Computed values

AlAg7 (Fm-3m), Ga incorporated on the Al sublattice (Ga_Al), 1 of 4 replaced by PET-MAD-S 1.6 (machine-learned potential) => substitution energy 0.1 eV
Ti2GaC MAX phase (P63/mmc), Mo substituting for Ti, 1 in 16 by MACE-MPA-0 (machine-learned potential) => substitution energy 0.8 eV
Nb3Te4 (P6_3/m), Cl incorporated on the Te sublattice (Cl_Te) (6-fold site), 1 of 16 replaced by HSE06 hybrid DFT (remark: doubtful) => substitution energy 0.1 eV
Sn3As2Se6 (P-3), Ag incorporated on the Sn sublattice (Ag_Sn) (6-fold site), 1 of 9 replaced by r2SCAN meta-GGA => substitution energy 0.3 eV
SnPd5 (R32), Au incorporated on the Pd sublattice (Au_Pd) (next to 10 Pd and 2 Sn), 1 of 20 replaced by HSE06 hybrid DFT => substitution energy 0.1 eV
Sc6GeSe2S3 (C2/m), Zr incorporated on the Sc sublattice (Zr_Sc) (site 2 of 2), 1 of 18 replaced by DFT (PBEsol) => substitution energy 0.8 eV
Co2BaS3 (Cmcm), As incorporated on the S sublattice (As_S) (4-fold site), 1 of 12 replaced by BEEF-vdW (remark: doubtful: it includes the strain energy of another functional's geometry) => substitution energy -0.1 eV
Zn6S3Se2Te (Cm), Sb incorporated on the S sublattice (Sb_S) (site 2 of 3), 1 of 9 replaced by HSE06 hybrid DFT (remark: doubtful: it includes the strain energy of another functional's geometry) => substitution energy 2.9 eV
Sc3Pt3CuGe2 (P31m), Zr substituting for Sc, 1 in 9 by PET-OMAD-S (machine-learned potential) => substitution energy 0.2 eV
Sn2TlBr5 (Fmmm), In incorporated on the Sn sublattice (In_Sn), 1 of 8 replaced by PET-OMat-S (machine-learned potential) => substitution energy 0.3 eV
TiPdZn2 (F-43m), Cu substituting for Pd, 1 in 8 by OFR2 (remark: doubtful: it includes the strain energy of another functional's geometry) => substitution energy 0.9 eV
AuKRbSb (P2_1/m), Ca incorporated on the Rb sublattice (Ca_Rb), 1 of 8 replaced by DFT-LDA (remark: doubtful: it includes the strain energy of another functional's geometry) => substitution energy 0.2 eV
CoFe2Sr3O9 (P-3m1), Ta incorporated on the Sr sublattice (Ta_Sr) (site 1 of 2), 1 of 9 replaced by mBEEF (remark: doubtful: it includes the strain energy of another functional's geometry) => substitution energy 1.0 eV
stannite ZnCu2SiTe4 (I-42m), Ge incorporated on the Zn sublattice (Ge_Zn), 1 of 4 replaced by r2SCAN meta-GGA => substitution energy 1.9 eV
Al3Ru (P4_2/mnm), B incorporated on the Al sublattice (B_Al) (9-fold site), 1 of 24 replaced by BEEF-vdW (remark: doubtful: it includes the strain energy of another functional's geometry) => substitution energy 2.1 eV
ZnCdSiO4 (Cm), Au incorporated on the Zn sublattice (Au_Zn) (3-fold site), 1 of 4 replaced by r2SCAN meta-GGA => substitution energy 4.6 eV
tungsten digermanide (I4/mmm), Cr incorporated on the Ge sublattice (Cr_Ge), 1 of 18 replaced by DFT (PBEsol) => substitution energy 1.4 eV
Sr2Pd4PSb3 (P-4m2), Cd substituting for Sb (4-fold site), 1 in 12 by DFT (PBEsol) => substitution energy 0.8 eV
CoTiSi4 (R-3m), Al incorporated on the Si sublattice (Al_Si) (6-fold site), 1 of 16 replaced by PET-OMat-S (machine-learned potential) => substitution energy -0.1 eV
ZnMg3Se4 (P-43m), Te incorporated on the Se sublattice (Te_Se), 1 of 16 replaced by r²SCAN+D3(BJ)-ATM (remark: doubtful: it includes the strain energy of another functional's geometry) => substitution energy 0.9 eV
Al4Ga2N3As3 (P3m1), Se incorporated on the As sublattice (Se_As) (next to 1 Al and 3 Ga), 1 of 9 replaced by HSE06 hybrid DFT (remark: doubtful: it includes the strain energy of another functional's geometry) => substitution energy 0.1 eV
Nb6Zn7 (R-3m), Zr substituting for Nb (15-fold site), 1 in 24 by PET-MAD-S 1.6 (machine-learned potential) => substitution energy -0.3 eV
Ga6PSb5 (Pmm2), Al incorporated on the Ga sublattice (Al_Ga) (site 3 of 4), 1 of 24 replaced by r²SCAN+SOC (remark: doubtful: it includes the strain energy of another functional's geometry) => substitution energy 0.0 eV
phi-In2Ag, Lu incorporated on the In sublattice (Lu_In), 1 of 16 replaced by r2SCAN meta-GGA => substitution energy -1.0 eV
Cd2HgZnS4 (Pm), Cu substituting for Hg, 1 in 4 by r2SCAN meta-GGA => substitution energy 0.4 eV
aluminum tetraoxycarbide (Cmc2_1), P incorporated on the C sublattice (P_C), 1 of 6 replaced by r2SCAN meta-GGA => substitution energy 2.7 eV
triclinic CaGe2O5, Br incorporated on the O sublattice (Br_O) (site 1 of 5), 1 of 20 replaced by LAK (remark: doubtful: it includes the strain energy of another functional's geometry) => substitution energy 5.8 eV
Zn4CdSe2Te3 (Cm), P incorporated on the Te sublattice (P_Te) (next to 3 Cd and 1 Zn), 1 of 9 replaced by r2SCAN meta-GGA => substitution energy 1.1 eV
Ta2LaBa3O9 (P-3m1), Sb incorporated on the Ta sublattice (Sb_Ta), 1 of 6 replaced by r2SCAN meta-GGA (remark: doubtful) => substitution energy 3.1 eV
Cd4Se3Te (Amm2), Sb incorporated on the Te sublattice (Sb_Te), 1 of 4 replaced by r²SCAN+SOC (remark: doubtful: it includes the strain energy of another functional's geometry) => substitution energy 1.7 eV
Zn4Zr3Se (I4/mcm), N incorporated on the Se sublattice (N_Se), 1 of 4 replaced by r2SCAN meta-GGA => substitution energy 0.1 eV
γ-InSe (R3m), Al substituting for Se (site 2 of 2), 1 in 14 by DFT-LDA (remark: doubtful: it includes the strain energy of another functional's geometry) => substitution energy 2.8 eV